[SevenNet-0 (machine-learned potential)] B7N5P2 (space group #160), -1.5% biaxial strain parallel to (11-20): E_strain = 5.923 meV atom⁻¹, mean in-plane stress (negative in compression) = -8.633 GPa